DFT results

Crystal & Space group & Case & Functional & Quadrupole coupling eQVzz/h of ⁶⁹Ga [MHz] & Net spin on the atom (in its Voronoi cell) [electrons] \\
\hline
wurtzite GaN & P63mc & Ga on N's site, charge +2, spin 1, about C3v symmetry, nucleus: Ga with 3 N at 1.90 to 1.92 Å and 1 Ga at 2.37 Å, 2.37 Å from the atom with the most spin, mean of 3 alike & DD-PBE0 on HSE06 geometries & 41.7 & 0.171 \\